DFT results

When a sheet of HfTiS2Se2 (space group P2/m) (1 layer) is calculated with WC, the electron affinity is 5.5 eV.
We ran PET-OMat-S+D3(BJ) (machine-learned potential) on cubic Al3GaAs4 (space group P-43m, no. 215) and found that its transverse speed of sound in a polycrystal is 3.111 km/s and its elastic Debye temperature is 363.2 K.
We ran DFT-PBE on the (100) surface plane of orthorhombic Ag3PS4 (silver thiophosphate) (space group Pmn21, no. 31) (15.1 Å slab) and found that its electron affinity is 4.0 eV.
We ran RPBE on the (111) surface plane of cubic Ni3Si (trinickel silicide) (space group Pm-3m, no. 221) (8.0 Å slab) and found that its density of states within about 0.2 eV of the Fermi level is 1.020 states/eV per atom.